- wurtzite Ga0.75Sc0.25N with 33.3% Al on the cation sublattice, fully relaxed, single Ga20Al16Sc12N48 SQS: r²SCAN+rVV10 mean Born effective charge of Ga, ⊥ c 2.65 e, mean Z*_zz of Ga (z ∥ c) 2.76 e, mean Born effective charge of Al, ⊥ c 2.65 e, mean Z*_zz of Al (z ∥ c) 2.75 e, mean Born effective charge of Sc, ⊥ c 3.00 e, mean Z*_zz of Sc (z ∥ c) 3.30 e
- amorphous HfO2 with 6.7 OH/nm², reaction Hf(NEtMe)4 → HfC12H32N4(H)* (in which the surface's O-H bond parts, with what it took from the surface in brackets; Hf(NEtMe)4 = tetrakis(ethylmethylamido)hafnium) at a full inhibitor layer of trimethoxy(propyl)silane (bound by Si(nPr)(OMe)3 + H* → SiC5H13O2* + CH4O; 2.5 per nm²), A = 1.19 nm² per cell: HSE06-D3(BJ)//r²SCAN+rVV10 (remark: not checked against measurements; one patch of a glass that a learned potential made; other bonds change too) reaction energy with the products still adsorbed, referenced to the separated reactants 0.38 eV
- amorphous Al2O3 with 7.2 OH groups/nm², surface O atom (bonded to H and 2 Al; donating an H bond to O; 2.5 Å below the adsorbate-free surface's top heavy atom) beside intact adsorbed pyrrole, coverage = 0.90/nm2: r²SCAN ΔSCF on r²SCAN+rVV10 geometries (remark: one small patch, and a learned potential made the glass; the surface is metastable, as it has a lower form; a bond of the surface opens) BE(O 1s) relative to E_vac of the surface prior to adsorption (single-line experimental calibration) 537.71 eV, O 1s core-level shift with respect to the substrate line 1.68 eV, initial-state O 1s chemical shift referenced to the substrate signal 1.19 eV, final-state relaxation term in BE(O 1s) − BE(substrate O 1s) 0.49 eV
- titanium nitride (Fm-3m), (221) slab, N-terminated (111) vicinal, no reconstruction, lowest-energy step termination at mid-range μ in PBEsol, lowest CN = 3 (N), N step excess of −0.67 atoms per period over bulk and terrace contributions: LDA on rescaled PBEsol geometries (remark: not checked against measurements) E_surf (chemical potentials midway between the pure elements' limits) 3.65 J/m2
- anatase TiO2 with 1 Sc for Ti and 1 interstitial H in 8 formula units, lowest arrangement found, stress-free, space group Cm: r²SCAN+rVV10 (remark: not checked against measurements) average distance from Ti to its bonded neighbors 1.942 angstrom, shortest Ti bond length 1.876 angstrom, Ti effective coordination number 5.8, maximum displacement of titanium atoms from their ideal sites 0.13 angstrom, average distance from Sc to its bonded neighbors 2.073 angstrom, shortest Sc bond length 2.007 angstrom
- the gas-phase dissociation Hf(OiPr)4 → Hf(OiPr)3 + OiPr: PBE0-D3(BJ)//ωB97X-D3(BJ) (remark: not checked against measurements) ΔE_diss(0 K) 5.01 eV
- ordered Hf0.5Zr0.5O2 (Pc), Va_O–H_i, atomically ordered alloy, global-minimum geometry for each charge state q: HSE06 (remark: the supercell may bias an open shell's anisotropy; not checked against measurements) slope of defect formation energy vs. (001) biaxial tensile strain, charge state -2, Fermi level at VBM 70 meV/%, dE_f/dε (uniaxial stress ∥ [100], tensile ε > 0, q = -2, E_F = E_VBM) 53 meV/%
- the reaction CNH* → CN* + H* on Ni(111): optB88-vdW//rev-vdW-DF2 (remark: not checked against measurements) reaction energy for separately adsorbed reactants and products 0.05 eV
- Au2Ba (P6/mmm), r2SCAN-relaxed structure: r²SCAN + SOC + Boltzmann transport with a constant relaxation time (remark: the same calculation in r2SCAN missed its lab check on Hall coefficients for a constant mean free path) ordinary low-field Hall coefficient R_H for B ∥ a at 295 K (negative for electrons) -5.21 ×10⁻¹⁰ m³/C, low-field ordinary R_H (295 K, H ∥ c) -1.64 ×10⁻¹⁰ m³/C, ordinary ⟨R_H⟩ (295 K, B → 0, orientation average) -4.02 ×10⁻¹⁰ m³/C
- isolated neutral Ti–Co atom pair, vs. E_cm, classical scattering on the repulsive part of V(r), lowest state found: scalar-relativistic r²SCAN (remark: not checked against measurements) cross section for momentum transfer at an energy of 100 eV 2.84 Å², cross section for momentum transfer at an energy of 300 eV 1.79 Å², cross section for momentum transfer at an energy of 1000 eV 0.995 Å², cross section for momentum transfer at an energy of 3000 eV 0.509 Å²
- α-quartz silica (P3_221), Fe_i defect, net magnetization 3 μB (q = -1), 2 μB (q = -2), metastable geometry for q = -2: r2SCAN (remark: such values missed their lab check) relaxation energy in charge state -1, from the equilibrium geometry of charge state -2 1.16 eV
- amorphous TiO2 with 4.1 OH/nm², reaction O-H* + Ru(EtCp)2 → O-Ru(EtCp)* + EtCpH (Ru(EtCp)2 = bis(ethylcyclopentadienyl)ruthenium) at a full inhibitor layer of trimethoxy(propyl)silane (bound by Si(nPr)(OMe)3 + H* → SiC5H13O2* + CH4O; 2.0 per nm²), less one molecule per cell,, cell footprint 1.46 nm², gas pressure set to 10 Pa: transition-state theory on optB88-vdW//r²SCAN+rVV10 (remark: not checked against measurements; one patch of a glass that a learned potential made; with estimated vibrations) Arrhenius activation energy for reaction from the adsorbed state (250 °C) 1.47 eV, log k (base 10, k in s⁻¹) for the surface reaction from the adsorbed state at 250 °C -1.1, decadic logarithm of the reverse reaction rate constant, k in s⁻¹, at 250 °C 5.2, Arrhenius activation energy for desorption of the gaseous product at 250 °C 1.87 eV, common logarithm of k_des in s⁻¹ for the volatile product at 250 °C 0.2, lg(r_f / s⁻¹) per site, reverse reaction excluded, T = 250 °C -4.7